Computed values

crystal, symmetry, system, theory, remark, result
yttrium orthoaluminate, Imma, -2% (001) biaxial strain, GLLB-SC, -, electron effective mass m* 0.84 mₑ
WMo3Te8 (tungsten molybdenum telluride), Pmm2, +2% [100] uniaxial strain, rev-vdW-DF2, -, V/N 26 Å3/atom
Zn2SeTe, P3m1, -, r²SCAN, doubtful: it includes the strain energy of another functional's geometry, formation energy per atom -0.7 eV atom⁻¹
phosphorus triiodide, R-3, "-1.5% [1-100] uniaxial strain, lateral dimensions fixed", LDA, doubtful: this method may have relaxed the cell to another structure than the given one, strain energy 1.169 meV atom⁻¹; uniaxial stress (tension positive) -0.733 GPa
ScInAl2N4 (scandium indium aluminum nitride), I-4, -, PBEsol, -, modulus of rigidity (Hill average) 70.67 GPa; Young's modulus (Voigt–Reuss–Hill average) 186.1 GPa; elastic tensor component C11 232.2 GPa; elastic tensor component C12 140.2 GPa; elastic tensor component C13 143.9 GPa
Hf2GeSiO8, Imm2, -, SevenNet-l3i5 (machine-learned potential), -, V/N 11 Å3/atom
CsKBr2 (cesium potassium bromide), P-3m1, "(0001) in-plane biaxial strain of +1.5%, no out-of-plane cell relaxation", PET-OMat-S (machine-learned potential), -, strain energy 1.480 meV atom⁻¹; ⟨σ_∥⟩ (tension positive) 0.347 GPa
2H-tungsten diselenide, -, +1% (0001) biaxial strain, PBE+D3(BJ), -, strain energy 2.736 meV atom⁻¹; ⟨σ_∥⟩ (tension positive) 2.244 GPa
Be2PI, P3m1, -, PET-OMat-S+D3(BJ) (machine-learned potential), -, V/N 20 Å3/atom
HfCrW intermetallic, Imma, -, SevenNet-0 (machine-learned potential), -, V/N 17 Å3/atom
orthorhombic BaI2, Pnma, -, GW (G0W0@PBEsol), -, calculated direct band gap 5.084 eV
FeNiO3 (iron nickel oxide), R-3, -1% (10-10) biaxial strain, PBE, -, electronic density of states near the Fermi level (within about 0.2 eV) 0.605 states/eV per atom; largest local magnetic moment (spin contribution) 1.270 μ_B; strain energy 2.018 meV atom⁻¹; ⟨σ_∥⟩ (tension positive) -3.345 GPa
B2 CoGa, Pm-3m, -3% (001) biaxial strain, PET-MAD-S 1.6 (machine-learned potential), without LO-TO splitting, top zone-centre optical mode 260 cm-1
CoAg2, P-3m1, -, SevenNet-0 (machine-learned potential), not the ground state, V/N 16 Å3/atom
HfGeSi4N8, Pm, +1.2% (001) biaxial strain, GFN1-xTB (tight binding), -, V/N 12 Å3/atom
HfSiCSn, R3m, external pressure of 3 GPa, PET-OMat-S (machine-learned potential), -, V/N 18 Å3/atom